Computed values

formula, system, method, zero-point correction to the activation barrier (from the adsorbed state) [eV], zero-point correction to the transition-state energy (relative to the separated reactants) [eV], zero-point correction to the adsorption energy before reaction [eV], zero-point correction to the reaction energy (from the separated reactants to the separated products) [eV]
α-cristobalite SiO2(101) with a single-silanol density of 4.9 nm⁻², "reaction O-H* + GaCl3 → O-GaCl2* + HCl (first ligand exchange), 1.63 nm² cell", r2SCAN+rVV10, -0.13, -0.09, 0.03, -0.09